{"compound": "ZnPtSn", "space_group": "No. 216", "system": "in the unit cell of MgPtSn", "method": "DFT-PBEsol", "density of states N(E) averaged over approximately E_F ± 0.2 eV [states/eV per atom]": 0.410, "mean Fermi speed [10⁵ m/s]": 10.16, "Drude ħω_p (rms average over x, y and z) [eV]": 7.444, "mean ρ_0 × λ over crystal directions [10⁻¹⁶ Ω m²]": 9.339}
{"compound": "MgHfAg2", "space_group": "Fm-3m", "method": "WC", "density of states N(E) averaged over approximately E_F ± 0.2 eV [states/eV per atom]": 0.493, "mean Fermi speed [10⁵ m/s]": 5.494}
{"compound": "GaAl₄N₂Sb₃", "space_group": "No. 119", "method": "DFT-PBEsol", "lowest zone-center optical phonon frequency (negative if imaginary) [1/cm]": 29.65}
{"compound": "ordered MgTaI₀.₅Br₃.₅", "space_group": "No. 8", "method": "DFT (LDA)", "remark": "doubtful: it includes the strain energy of another functional's geometry", "formation energy [eV atom⁻¹]": -1.2}
{"compound": "MgCd3S2Te2", "space_group": "Fmm2", "method": "DFT-HSE06", "computed bandgap [eV]": 1.7}
{"compound": "TaNbRu2", "space_group": "Imma", "method": "DFT (LDA)", "computed bandgap [eV]": 0.0}
{"compound": "Au₅Ni", "space_group": "No. 123", "method": "DFT-HSE06", "density of states N(E) averaged over approximately E_F ± 0.2 eV [states/eV per atom]": 0.277, "G_Hill [GPa]": 33.27, "VRH-averaged elastic modulus E [GPa]": 93.07, "single-crystal elastic constant C11 [GPa]": 194.3, "single-crystal elastic constant C12 [GPa]": 119.3, "single-crystal elastic constant C13 [GPa]": 144.7}
{"compound": "LaYSbN₂", "space_group": "No. 107", "method": "MACE-MPA-0 (machine-learned potential)", "remark": "doubtful: it relaxed to a cell whose proportions differ from the given one's by over 8%", "lowest zone-center optical phonon frequency (negative if imaginary) [1/cm]": 42.44}
{"compound": "Ca4P2ClBr", "space_group": "P2/m", "method": "WC", "remark": "doubtful", "electron effective mass [m₀]": 0.47}
{"compound": "WMoTaC₃", "space_group": "No. 174", "method": "revTPSS", "remark": "doubtful: it includes the strain energy of another functional's geometry", "formation energy [eV atom⁻¹]": -0.3}
{"compound": "ordered TiGa₀.₂Al₀.₈", "space_group": "No. 123", "method": "DFT-PBEsol", "average volume per atom [Å^3/atom]": 16}
{"compound": "CsIn4Cl5", "space_group": "I4/m", "method": "DFT-PBEsol", "formation energy [eV atom⁻¹]": -1.0}
{"compound": "Au2Ag3", "space_group": "R-3m", "method": "DFT-PBEsol", "density of states N(E) averaged over approximately E_F ± 0.2 eV [states/eV per atom]": 0.266}
{"compound": "Sc2GeSb2Te7", "space_group": "P-3m1", "method": "DFT (LDA)", "G_Hill [GPa]": 21.09, "VRH-averaged elastic modulus E [GPa]": 52.96, "single-crystal elastic constant C11 [GPa]": 79.50, "single-crystal elastic constant C12 [GPa]": 21.54, "single-crystal elastic constant C13 [GPa]": 19.98}
{"compound": "ordered Mo₀.₅W₁.₅Ta", "space_group": "No. 35", "method": "EAM (force field)", "G_Hill [GPa]": 112.8, "VRH-averaged elastic modulus E [GPa]": 295.4, "isotropic Poisson ratio (VRH)": 0.310, "polycrystalline longitudinal sound velocity [km s⁻¹]": 4.909, "polycrystalline transverse sound velocity [km s⁻¹]": 2.577, "elastic Debye temperature θ_D [K]": 337.4}
{"compound": "LaYPdZn", "space_group": "No. 216", "method": "AM05", "formation energy [eV atom⁻¹]": -0.5}